Crystal	Symmetry	Case	Theory	Remark	Vacancy-induced change in total magnetic moment [μ_B]
Ti3SiN	Cmcm	neutral N vacancy	r2SCAN	-	0.00
CsAsSe₃	#4	neutral V_Se	r2SCAN	-	0.00
BiSr₂RbO₅	#71	neutral V_Bi	r2SCAN	-	1
Zn₂Cd₂TeSe₃	#5	neutral V_Cd	r2SCAN+rVV10	-	0.00
ZnLa₂O₄	#64	neutral V_O	r2SCAN	-	0.00
Zn₈Ag₃Sc	#156	neutral V_Zn	r2SCAN	-	0.00
ordered ZnTe₀.₈S₀.₂	#82	neutral V_S	r2SCAN+rVV10	-	0.00
A-site-ordered perovskite Mn₄Cu₃NdO₁₂	-	neutral V_O	r2SCAN	4f moments left out	2
ZrBaN₂	#129	neutral V_N	r2SCAN	-	0.00
triclinic copper tungstate	-	neutral V_O	r2SCAN	-	1.33
CuPbAsO₄	#2	neutral V_O	r2SCAN	-	0.00
V₄CrFe₃O₁₆	#5	neutral Vac_Fe	r2SCAN+U	-	6
AlNb₄C₃ MAX phase	-	neutral V_C	r2SCAN	-	0.00
Ni₂Na₂B₁₂O₂₁	#15	neutral V_O	r2SCAN	-	0.00
Co₃MnGe₂	#164	neutral V_Co	r2SCAN	-	-1.72
SrTeO4	Pbcn	neutral O vacancy	r2SCAN	-	0.00
dithallium tritelluride	#9	neutral V_Tl	r2SCAN+rVV10	-	0.00
Ti₃ScN₄	#166	neutral V_N	r2SCAN	-	0.00
Ir₂Tb₂Si	#15	neutral V_Tb	r2SCAN	4f moments left out	0.00
ZnPd₂	#62	neutral V_Pd	r2SCAN	-	0.00
Cd4TeS3	R3m	neutral Cd vacancy	r2SCAN+rVV10	unsure	0.00
GdLiO₂	#62	neutral V_Li	r2SCAN	-	0.22
PdMoSi	#62	neutral V_Pd	r2SCAN	-	0.02
ordered Hf₀.₅Zr₁.₅N	#164	neutral V_N	r2SCAN	-	-1.67